| crystal | space group | method | energy of mixing from Ge3Si3N8 and Ge3Sn3N8 in the Pm structure [meV/atom] |
|---|---|---|---|
| Ge3SnSi2N8 | Pm, monoclinic | DFT-PBEsol | 43.62 |